Q: What does DFT-r2SCAN give for Sc3Ni8Zn3Al2 [Pm-3m]?
A: The magnetic moment is 0.0 μ_B/atom.

Task: estimate the r2SCAN+rVV10 result for SrAuAs [P63/mmc].
Answer: magnetic moment 0.0 μ_B/atom

Q: What does DFT-r2SCAN give for Co3Pt [P-6m2]?
A: The magnetic moment is 1.5 μ_B/atom.

Task: estimate the DFT-r2SCAN result for V5Ni [Cmmm].
Answer: magnetic moment 0.1 μ_B/atom

Task: estimate the r2SCAN+rVV10 result for Ag2Ta2Se5 [P21/c] (remark: the magnetic order is undecided).
Answer: magnetic moment 0.2 μ_B/atom

Task: estimate the r2SCAN+rVV10 result for In3NbS6 [P3m1] (remark: the magnetic order is undecided).
Answer: magnetic moment 0.0 μ_B/atom

Q: What does DFT-r2SCAN give for Ni11Sb [P-3m1]?
A: The magnetic moment is 0.6 μ_B/atom.

Task: estimate the DFT-r2SCAN result for TiTa2Si2N6 [R-3m].
Answer: magnetic moment 0.0 μ_B/atom

Q: What does DFT-r2SCAN give for Ag2MgZrO4 [P2/m]?
A: The magnetic moment is 0.0 μ_B/atom.

Task: estimate the DFT-r2SCAN result for RbSmGaH7 [P21/c] (remark: 4f moments left out).
Answer: magnetic moment 0.0 μ_B/atom

Task: estimate the DFT-r2SCAN result for Cu3ZrO4 [P-1].
Answer: magnetic moment 0.0 μ_B/atom

Q: What does DFT-r2SCAN give for Mo3Mn [P4/nmm]?
A: The magnetic moment is 0.0 μ_B/atom.